Calculated properties

Task: estimate the PBE result for SrCaNCl [R3m] (+1.2% biaxial strain in the (0001) plane).
Answer: static k value 16.1

Task: estimate the GFN1-xTB (tight binding) result for W3NbS7Se [Cm] (+1% strain applied along the [100] axis).
Answer: calculated Eg 0.00 eV